Computed values

Ir4CuGa3 (100) [I4/mmm, #139], slab thickness = 10.6 Å | HISS (remark: doubtful: it includes the strain energy of another functional's geometry) | surface energy: 2.18 J/m^2